Simulation summary

initially bare Cu(111), then modified (added S: 4.6 per nm²), recoil ejection of S from the surface, kick along the outward normal to the S atom, which has 3 S-Cu bonds to the surface and is outermost, 0.66 nm² cell at 0 K, one trajectory after a recoil of 4.938 eV
functional: r2SCAN molecular dynamics
out-of-plane kinetic energy of the sulfur atom at 9.9 fs: 3.82 eV
out-of-plane kinetic energy of the sulfur atom at 22.65 fs: 1.99 eV
out-of-plane kinetic energy of the sulfur atom at 41.25 fs: 0.87 eV
out-of-plane kinetic energy of the sulfur atom at 66.42 fs: 0.39 eV
out-of-plane kinetic energy of the sulfur atom at 108.89 fs: 0.14 eV